Computed values

HSE06 on r2SCAN geometries run on amorphous In-Zn oxide (In:Zn = 5:1), Zn atom (with a share of the trapped electrons; neighbours O at 1.94, 1.97 and 2.01 Å; nearest metal In at 2.88 Å; 4.53 Å from the defect) at interstitial H (charge -1; as a hydroxyl; nearest metals Zn at 2.5 Å, In at 2.7 Å, In at 2.9 Å, In at 2.9 Å and In at 3.1 Å) (remark: such values missed their lab check; a learned potential made the glass; it may ionize in a larger cell; metals trap two of the electrons, and in HSE06 such forms are almost never as stable as charge +1; includes a lasting rearrangement of the glass; the sign means little, as η is near 1) finished: ⁶⁷Zn quadrupole coupling C_Q (eQV_zz/h) = -23.3 MHz, asymmetry η_Q of the quadrupole coupling tensor = 0.90